[r²SCAN] Ba2GaAl4Ge3 (space group P-4m2, No. 115): average interband ε₂ between 800 and 2500 nm = 25
[r²SCAN] AgCuS4 (space group P2/c, No. 13): plasma energy ħω_p = 0.41 eV, rms electron group velocity at EF = 1.84 ×10⁵ m/s, product of electrical resistivity ρ and carrier mean free path λ = 572 ×10⁻¹⁶ Ω m², minimum plasma frequency = 0.28 eV, maximum plasma energy ħω_p = 0.47 eV, resistivity scaling figure of merit ρλ for the best axis = 457 ×10⁻¹⁶ Ω m²
[r²SCAN] TiNbCu2Ge4 (space group P4mm): average volume per atom = 15.0 Å^3/atom
[r2SCAN+rVV10] CsEuZnS3 (space group Cmcm, No. 63): net magnetization = 1.00 μ_B/atom
[r²SCAN] Ba2V2OSe2F2 (space group I4/mmm, No. 139): distance to the convex hull = 2 meV atom⁻¹, E_coh per atom = 5.23 eV atom⁻¹, D_calc = 5.69 g/cc
[r2SCAN+rVV10 shifted to the HSE06 gap] KBeVTe3 (space group P21/m, No. 11): calculated blueshift of the absorption onset from the bandgap = 0.47 eV, direct-transition absorption onset at α = 10 × 10⁴ cm⁻¹ = 1.09 eV, optical absorption coefficient for vertical transitions at a wavelength of 589 nm = 19 per μm, η_max of an ideal 0.5 μm thick solar cell (direct transitions only) = 0.7 %
[r²SCAN] CaAu2Zn (space group Pnma, No. 62): formation energy = -0.64 eV atom⁻¹
[r²SCAN] Ca2ZnBiN (space group P4/mmm, No. 123): plasma energy ħω_p = 2.26 eV, rms electron group velocity at EF = 6.04 ×10⁵ m/s, product of electrical resistivity ρ and carrier mean free path λ = 63.1 ×10⁻¹⁶ Ω m², minimum plasma frequency = 1.64 eV, maximum plasma energy ħω_p = 3.14 eV, resistivity scaling figure of merit ρλ for the best axis = 33.9 ×10⁻¹⁶ Ω m²